N$_3$TaZn$_2$ (space group Cmc2$_1$, no. 36) | r2SCAN | highest principal lattice thermal conductivity (LTC) at 300 K from an r2SCAN phonon BTE calculation: 25.07 W/(m K)
Mg$_2$Se$_4$Si (space group Pnma, no. 62) | r2SCAN | highest principal lattice thermal conductivity (LTC) at 300 K from an r2SCAN phonon BTE calculation: 3.96 W/(m K)
Mg$_6$SSe$_5$ (space group C2/m, no. 12) | r2SCAN | highest principal lattice thermal conductivity (LTC) at 300 K from an r2SCAN phonon BTE calculation: 5.71 W/(m K)
LaN$_3$Ta (space group P2$_1$/c, no. 14) | r2SCAN | highest principal lattice thermal conductivity (LTC) at 300 K from an r2SCAN phonon BTE calculation: 6.79 W/(m K)
LaO$_6$RhTe (space group P$\bar{3}$1c, no. 163) | r2SCAN+rVV10 | highest principal lattice thermal conductivity (LTC) at 300 K from an r2SCAN phonon BTE calculation: 8.28 W/(m K)
K2NiF4-type Ba$_2$O$_4$Zr | r2SCAN | highest principal lattice thermal conductivity (LTC) at 300 K from an r2SCAN phonon BTE calculation: 3.95 W/(m K)
NaNb3O8 (space group P21/c) | r2SCAN | highest principal lattice thermal conductivity (LTC) at 300 K from an r2SCAN phonon BTE calculation: 4.09 W/(m K)
Bi$_2$S$_6$Sr$_5$Te$_2$ (space group P$\bar{3}$m1, no. 164) | r2SCAN+rVV10 | highest principal lattice thermal conductivity (LTC) at 300 K from an r2SCAN phonon BTE calculation: 3.44 W/(m K)
P$_3$SbSn$_2$Zn$_2$ (space group C2, no. 5) | r2SCAN+rVV10 | highest principal lattice thermal conductivity (LTC) at 300 K from an r2SCAN phonon BTE calculation: 19.96 W/(m K)
O$_5$Sc$_2$Si (space group P2$_1$/c, no. 14) | r2SCAN | highest principal lattice thermal conductivity (LTC) at 300 K from an r2SCAN phonon BTE calculation: 7.28 W/(m K)
PtGeTe (space group P213) | r2SCAN | highest principal lattice thermal conductivity (LTC) at 300 K from an r2SCAN phonon BTE calculation: 14.55 W/(m K)
CuInTe2 (space group I-42d), temperature: 300 | r2SCAN+rVV10 | highest principal lattice thermal conductivity (LTC) at 300 K from an r2SCAN phonon BTE calculation: 8.21 W/(m K) | average LTC at 300 K excluding isotope scattering, from r2SCAN Boltzmann transport calculations: 8.27 W/(m K) | 4-phonon to total scattering rate ratio for heat-carrying modes (phonon BTE, r2SCAN, 300 K): 19.0 % | MFP below which phonons contribute 50% of κ$_{lat}$ at 300 K (r²SCAN, BTE): 137.4 nm | κ$_{ph}$,a (300 K, r2SCAN BTE): 8.21 W/(m K) | lattice contribution to the thermal conductivity along b at 300 K (Boltzmann transport, r2SCAN meta-GGA): 8.21 W/(m K); vs expt.: thermal conductivity 4.9 W/(m K) (chalcopyrite, 300 K)